DFT results

We ran GGA-PBEsol on Rh₄CuAl₅ (space group P4/mmm, No. 123) (remark: without LO-TO splitting) and found that its highest phonon wavenumber at q = 0 (without LO–TO splitting) is 401 cm⁻¹.
We ran HSE on NiTeS₂(112̄0) surface (space group R3̄m, No. 166) (6.8 Å thick film) and found that its work function is 5.35 eV.
We ran vdW-DF3-opt2 on the point defect Zr_La in Ba₃Mg₄La (space group P4/mmm, No. 123) (site fraction 1/4) and found that its density of states within about 0.4 eV of the Fermi energy is 0.985 states/eV per atom.
When KFeMo₂O₈ (space group P3̄m1, No. 164) is calculated with r²SCAN+rVV10, the largest local magnetic moment (spin contribution) is 4.088 μB.